Computed values

1. ZnO: PBEsol0 calculated E_gap 3.11 eV; vs expt.: band gap = 3.37 eV (300 K)
2. YAlN2 (I41/amd, #141), on the lattice of YScN2: RPBE calculated E_gap 1.38 eV
3. Hf7ZrC8 (C2/m, #12), at 10 GPa: DFT-PBEsol calculated E_gap 0.00 eV
4. CdHfMoO6 (P312): PBE0@PBE calculated E_gap 4.56 eV
5. C14 Laves phase NbFe2, no spin: DFT-PBE calculated E_gap 0.00 eV
6. Au2O3 (Fdd2): HSE06@PBE calculated E_gap 2.50 eV
7. Ag3AsSe3 (R3c), +1.5% biaxial strain in the (0001) plane: PBE0 (remark: doubtful: the k-points may have missed a band edge, or a crossing of bands) calculated E_gap 2.03 eV
8. In3GaN4 (Pm, #6): DFT (LDA) (remark: doubtful: so small a gap may close between the k-points) calculated E_gap 0.08 eV